DFT results

[ωB97M-V/SMD//B3LYP-D4] third intermediate in the aqueous cleavage of the Si-O bond of Si(OSiH3)F2-OSiH3 (a cluster model of SiO2) by HO2⁻ (keeping its O-O bond), 3 further explicit waters, etchant at 1 mol/L, associative path; at this point: adduct: Wiberg bond index of the Si–O bond to the leaving group = 0.31, IAO net charge q(Si) of the central atom = 1.89 e, IAO partial charge of the leaving oxygen atom = -0.84 e
[ωB97M-V/SMD//B3LYP-D4] first intermediate in the aqueous cleavage of the Si-O bond of Si(OH)2-O in the ring Si(OH)2O(SiH2O)4 (a cluster model of SiO2) by HF with H3O⁺, 3 further explicit waters, etchant at 1 mol/L, its parts already together, associative path; at this point: adduct: Wiberg bond index of the Si–O bond to the leaving group = 0.52, IAO net charge q(Si) of the central atom = 1.91 e, IAO partial charge of the leaving oxygen atom = -0.99 e, bond order (Wiberg) of the new Si–F linkage = 0.49
[ωB97M-V/SMD//B3LYP-D4] first intermediate in the aqueous cleavage of the Si-O bond of Si(OH)3-OSiH3 (a cluster model of SiO2) by water (helped by HF), 3 further explicit waters, etchant at 1 mol/L, associative path; at this point: adduct: Wiberg bond index of the Si–O bond to the leaving group = 0.63, IAO net charge q(Si) of the central atom = 1.89 e, IAO partial charge of the leaving oxygen atom = -1.04 e
[ωB97M-V/SMD//B3LYP-D4] the first transition state in the aqueous cleavage of the Si-O bond of Si(OH)3-OSO2OH (a cluster model of SiO2 in sulfuric acid) by water (helped by H3PO4), 3 further explicit waters, etchant at 1 mol/L, associative path; at this point: Si-O forms: Wiberg bond index of the Si–O bond to the leaving group = 0.60, IAO net charge q(Si) of the central atom = 1.91 e, IAO partial charge of the leaving oxygen atom = -0.95 e, Si-O Wiberg bond order (forming bond) = 0.19
[ωB97M-V/SMD//B3LYP-D4] second TS of hydrolytic Si–O bond scission by H2O in aqueous Si(OH)3-OSiH3 (a molecular model of SiO2), 2 further explicit waters, in pure water, associative path; at this point: Si-O breaks and 3 H transfers: Wiberg bond index of the Si–O bond to the leaving group = 0.49, IAO net charge q(Si) of the central atom = 1.86 e, IAO partial charge of the leaving oxygen atom = -1.00 e
[ωB97M-V/SMD//B3LYP-D4] first intermediate in the aqueous cleavage of the Si-O bond of Si(OSiH3)2F-OSiH3 (a cluster model of SiO2) by HF with HCl, 3 further explicit waters, etchant at 1 mol/L, its parts already together, associative path; at this point: adduct: Wiberg bond index of the Si–O bond to the leaving group = 0.71, IAO net charge q(Si) of the central atom = 1.94 e, IAO partial charge of the leaving oxygen atom = -1.01 e
[ωB97M-V/SMD//B3LYP-D4] first transition state in the aqueous cleavage of the Si-O bond of SiH2(OSiH3)-OSiH3 (a cluster model of hydrogen silsesquioxane) by acid hydrolysis with H3O⁺, 3 further explicit waters, etchant at 1 mol/L, associative path; at this point: Si-O forms and H transfer: Wiberg bond index of the Si–O bond to the leaving group = 0.45, IAO net charge q(Si) of the central atom = 1.33 e, IAO partial charge of the leaving oxygen atom = -0.89 e, Si-O Wiberg bond order (forming bond) = 0.37
[ωB97M-V/SMD//B3LYP-D4] second intermediate in the aqueous cleavage of the Si-O bond of SiF2-O in the ring SiF2O(SiH2O)3 (a cluster model of SiO2) by HF with H3O⁺, 3 further explicit waters, etchant at 1 mol/L, its parts already together, associative path; at this point: adduct: Wiberg bond index of the Si–O bond to the leaving group = 0.72, IAO net charge q(Si) of the central atom = 2.03 e, IAO partial charge of the leaving oxygen atom = -1.02 e
[ωB97M-V/SMD//B3LYP-D4] first intermediate in the aqueous cleavage of the Si-O bond of Si(NHSiH3)2(OH)-OSiH3 (a cluster model of silicon oxynitride) by H3PO4, 3 further explicit waters, etchant at 1 mol/L, associative path; at this point: adduct: Wiberg bond index of the Si–O bond to the leaving group = 0.63, IAO net charge q(Si) of the central atom = 1.79 e, IAO partial charge of the leaving oxygen atom = -1.00 e
[ωB97M-V/SMD//B3LYP-D4] first intermediate in the aqueous cleavage of the Si-O bond of Si(OH)3-OHf(OH)3 (a cluster model of a silicate of Hf) by OH⁻, 3 further explicit waters, etchant at 1 mol/L, associative path; at this point: adduct: Wiberg bond index of the Si–O bond to the leaving group = 0.60, IAO net charge q(Si) of the central atom = 1.88 e, IAO partial charge of the leaving oxygen atom = -0.84 e
[ωB97M-V/SMD//B3LYP-D4] the third transition state in the aqueous cleavage of the Si-O bond of SiF3-OPO(OH)2 (a cluster model of phosphosilicate glass) by HF2⁻, 3 further explicit waters, etchant at 1 mol/L, associative path; at this point: Si-F forms and 3 H transfers: Wiberg bond index of the Si–O bond to the leaving group = 0.54, IAO net charge q(Si) of the central atom = 2.00 e, IAO partial charge of the leaving oxygen atom = -0.98 e, Si-F Wiberg bond order (forming bond) = 0.09
[ωB97M-V/SMD//B3LYP-D4] second intermediate in the aqueous cleavage of the Si-O bond of Si(OSiH3)2F-OSiH3 (a cluster model of SiO2) by HF with HCl, 3 further explicit waters, etchant at 1 mol/L, its parts already together, associative path; at this point: adduct: Wiberg bond index of the Si–O bond to the leaving group = 0.35, IAO net charge q(Si) of the central atom = 1.98 e, IAO partial charge of the leaving oxygen atom = -0.83 e
[ωB97M-V/SMD//B3LYP-D4] first transition state in the aqueous cleavage of the Si-O bond of Si(OH)-O at a corner of the prism Si6O9, on the edge between its two triangles, whose other corners bear H (a cluster model of SiO2) by acid hydrolysis with H3O⁺, 3 further explicit waters, etchant at 1 mol/L, associative path; at this point: Si-O forms: Wiberg bond index of the Si–O bond to the leaving group = 0.69, IAO net charge q(Si) of the central atom = 1.91 e, IAO partial charge of the leaving oxygen atom = -1.00 e, Si-O Wiberg bond order (forming bond) = 0.17
[ωB97M-V/SMD//B3LYP-D4] Si(CH3)2(OH)–OSiH3 in an aqueous environment, reactant, before attack at the bond written as a dash: Wiberg bond index of the Si–O bond to the leaving group = 0.71, IAO net charge q(Si) of the central atom = 1.73 e, IAO partial charge of the leaving oxygen atom = -1.01 e, ε_HOMO = -10.404 eV, LUMO level (possibly a diffuse orbital) = 0.868 eV
[ωB97M-V/SMD//B3LYP-D4] second saddle point along the reaction path for Si–O bond rupture by HF in water-solvated Si(OSiH3)F2-OSiH3 (cluster model for SiO2), 4 further explicit waters, etchant at 1 mol/L, associative path; at this point: Si-O forms: Wiberg bond index of the Si–O bond to the leaving group = 0.63, IAO net charge q(Si) of the central atom = 1.97 e, IAO partial charge of the leaving oxygen atom = -1.00 e, Si-O Wiberg bond order (forming bond) = 0.08
[ωB97M-V/SMD//B3LYP-D4] second transition state in the aqueous cleavage of the Si-O bond of Si(OH)3-OSi(OH)3 (a cluster model of SiO2) by water (helped by ethylenediamine), 3 further explicit waters, etchant at 1 mol/L, associative path; at this point: Si-O breaks: Wiberg bond index of the Si–O bond to the leaving group = 0.27, IAO net charge q(Si) of the central atom = 1.87 e, IAO partial charge of the leaving oxygen atom = -1.04 e
[ωB97M-V/SMD//B3LYP-D4] the third intermediate in the aqueous cleavage of the Si-O bond of Si(NH2)3-OSiH3 (a cluster model of silicon oxynitride) by water (helped by H3PO4), 3 further explicit waters, etchant at 1 mol/L, associative path; at this point: adduct: Wiberg bond index of the Si–O bond to the leaving group = 0.70, IAO net charge q(Si) of the central atom = 1.80 e, IAO partial charge of the leaving oxygen atom = -1.01 e
[ωB97M-V/SMD//B3LYP-D4] second transition state in the aqueous cleavage of the Si-O bond of Si(CH3)2(OH)-OSi(OH)3 (a cluster model of a low-k organosilicate) by water (helped by H3PO4), 3 further explicit waters, etchant at 1 mol/L, associative path; at this point: Si-O breaks and H transfer: Wiberg bond index of the Si–O bond to the leaving group = 0.17, IAO net charge q(Si) of the central atom = 1.67 e, IAO partial charge of the leaving oxygen atom = -0.89 e
[ωB97M-V/SMD//B3LYP-D4] intermediate in the aqueous cleavage of the Si-O bond of Si(OH)3-OAs(OH)2 (a cluster model of arsenic-doped oxide) by HF, 3 further explicit waters, etchant at 1 mol/L, associative path; at this point: adduct: Wiberg bond index of the Si–O bond to the leaving group = 0.66, IAO net charge q(Si) of the central atom = 1.89 e, IAO partial charge of the leaving oxygen atom = -0.95 e, bond order (Wiberg) of the new Si–F linkage = 0.48
[ωB97M-V/SMD//B3LYP-D4] the fourth transition state in the aqueous cleavage of the Si-O bond of SiF3-OSi(OH)3 (a cluster model of SiO2) by water (helped by NH3), 3 further explicit waters, etchant at 1 mol/L, associative path; at this point: 3 H transfers: Wiberg bond index of the Si–O bond to the leaving group = 0.47, IAO net charge q(Si) of the central atom = 1.92 e, IAO partial charge of the leaving oxygen atom = -1.00 e
[ωB97M-V/SMD//B3LYP-D4] fifth transition state in the aqueous cleavage of the Si-O bond of SiF3-OSiH3 (a cluster model of SiO2) by HO2⁻ (keeping its O-O bond), 3 further explicit waters, etchant at 1 mol/L, associative path; at this point: Si-O breaks: Wiberg bond index of the Si–O bond to the leaving group = 0.08, IAO net charge q(Si) of the central atom = 1.98 e, IAO partial charge of the leaving oxygen atom = -0.90 e
[ωB97M-V/SMD//B3LYP-D4] the first transition state in the aqueous cleavage of the Si-O bond of Si(OSiH3)2(OH)-OSiH3 (a cluster model of SiO2) by acid hydrolysis with H3O⁺, 3 further explicit waters, etchant at 1 mol/L, associative path; at this point: Si-O forms: Wiberg bond index of the Si–O bond to the leaving group = 0.65, IAO net charge q(Si) of the central atom = 1.90 e, IAO partial charge of the leaving oxygen atom = -1.03 e, Si-O Wiberg bond order (forming bond) = 0.22
[ωB97M-V/SMD//B3LYP-D4] the second transition state in the aqueous cleavage of the Si-O bond of Si(OH)3-OH by H2O2 (keeping its O-O bond), 3 further explicit waters, etchant at 1 mol/L, associative path; at this point: H transfer: Wiberg bond index of the Si–O bond to the leaving group = 0.70, IAO net charge q(Si) of the central atom = 1.88 e, IAO partial charge of the leaving oxygen atom = -0.92 e
[ωB97M-V/SMD//B3LYP-D4] first saddle point along the Si–O bond-breaking path for Si(OH)3-OSiH3 (SiO2 cluster model) + H2O in the aqueous phase, 1 further explicit water, in pure water, associative path; at this point: Si-O forms: Wiberg bond index of the Si–O bond to the leaving group = 0.63, IAO net charge q(Si) of the central atom = 1.89 e, IAO partial charge of the leaving oxygen atom = -1.03 e, Si-O Wiberg bond order (forming bond) = 0.37
[ωB97M-V/SMD//B3LYP-D4] second transition state in the aqueous cleavage of the Si-O bond of Si(CH3)(OH)2-OSiH3 (a cluster model of a low-k organosilicate) by HF with HCl, 3 further explicit waters, etchant at 1 mol/L, its parts already together, associative path; at this point: H transfer: Wiberg bond index of the Si–O bond to the leaving group = 0.43, IAO net charge q(Si) of the central atom = 1.84 e, IAO partial charge of the leaving oxygen atom = -0.94 e
[ωB97M-V/SMD//B3LYP-D4] the third transition state in the aqueous cleavage of the Si-O bond of SiF3-OSi(OH)F2 (a cluster model of SiO2) by water, 3 further explicit waters, in pure water, associative path; at this point: Si-O breaks and H transfer: Wiberg bond index of the Si–O bond to the leaving group = 0.30, IAO net charge q(Si) of the central atom = 2.04 e, IAO partial charge of the leaving oxygen atom = -0.90 e
[ωB97M-V/SMD//B3LYP-D4] first transition state in the aqueous cleavage of the Si-O bond of Si(OH)2-O in the ring Si(OH)2O(Si(OH)2O) (a cluster model of strained SiO2) by HF2⁻, 3 further explicit waters, etchant at 1 mol/L, associative path; at this point: Si-F forms: Wiberg bond index of the Si–O bond to the leaving group = 0.67, IAO net charge q(Si) of the central atom = 1.91 e, IAO partial charge of the leaving oxygen atom = -1.05 e, Si-F Wiberg bond order (forming bond) = 0.14
[ωB97M-V/SMD//B3LYP-D4] the second intermediate in the aqueous cleavage of the Si-O bond of Si(OH)3-OSi(OH)3 (a cluster model of SiO2) by water, 2 further explicit waters, in pure water, associative path; at this point: adduct: Wiberg bond index of the Si–O bond to the leaving group = 0.53, IAO net charge q(Si) of the central atom = 1.87 e, IAO partial charge of the leaving oxygen atom = -1.04 e
[ωB97M-V/SMD//B3LYP-D4] the third transition state in the aqueous cleavage of the Si-O bond of Si(OSiH3)(OH)2-OSiH3 (a cluster model of SiO2) by water (helped by H3PO4), 3 further explicit waters, etchant at 1 mol/L, associative path; at this point: Si-O breaks and H transfer: Wiberg bond index of the Si–O bond to the leaving group = 0.40, IAO net charge q(Si) of the central atom = 1.87 e, IAO partial charge of the leaving oxygen atom = -0.91 e
[ωB97M-V/SMD//B3LYP-D4] third transition state in the aqueous cleavage of the Si-O bond of SiF2-O in the ring SiF2O(SiH2O)3 (a cluster model of SiO2) by water (helped by H3PO4), 3 further explicit waters, etchant at 1 mol/L, associative path; at this point: Si-O breaks and 2 H transfers: Wiberg bond index of the Si–O bond to the leaving group = 0.43, IAO net charge q(Si) of the central atom = 1.96 e, IAO partial charge of the leaving oxygen atom = -0.92 e
[ωB97M-V/SMD//B3LYP-D4] the third transition state in the aqueous cleavage of the Si-O bond of SiF3-OSi(OH)3 (a cluster model of SiO2) by water (helped by H2SO4), 3 further explicit waters, etchant at 1 mol/L, its parts already together, associative path; at this point: H transfer: Wiberg bond index of the Si–O bond to the leaving group = 0.44, IAO net charge q(Si) of the central atom = 2.04 e, IAO partial charge of the leaving oxygen atom = -0.91 e
[ωB97M-V/SMD//B3LYP-D4] first TS of the aqueous Si(OSiH3)(OH)2-OSiH3 + HF reaction (Si-O bond breaking, cluster model of SiO2), 2 further explicit waters, etchant at 1 mol/L, associative path; at this point: Si-F forms and 2 H transfers: Wiberg bond index of the Si–O bond to the leaving group = 0.69, IAO net charge q(Si) of the central atom = 1.91 e, IAO partial charge of the leaving oxygen atom = -1.01 e, Si-F Wiberg bond order (forming bond) = 0.24